Computed values

According to r2SCAN+rVV10, Cd₅In₂Te₈ in I4̄m2, no. 119 has a net magnetization of 0.00 Bohr magnetons per atom.
At the DFT-r2SCAN level, Fe₂CoAl in F4̄3m, no. 216 shows a net magnetization of 1.54 Bohr magnetons per atom.
At the r2SCAN+U level, Ba₈Mn₈O₂₁ in Pm, no. 6 shows a net magnetization of 0.00 Bohr magnetons per atom.
According to r2SCANh, SrZn15Si16As16P16 in C2 has a net magnetization of 0.00 Bohr magnetons per atom.
According to r2SCAN+rVV10, β-HfMo2O8 in C2/c has a net magnetization of 0.00 Bohr magnetons per atom.
According to r2SCAN+rVV10, Nb6Pd7Al16 in Fm-3m has a net magnetization of 0.11 Bohr magnetons per atom.
At the DFT-r2SCAN level, calcium acid pyrophosphate in C2/c, no. 15 shows a net magnetization of 0.00 Bohr magnetons per atom.
At the DFT-r2SCAN level, Mg₄Al₃Cr₄AsS₁₆ in P2/m, no. 10 shows a net magnetization of 0.00 Bohr magnetons per atom.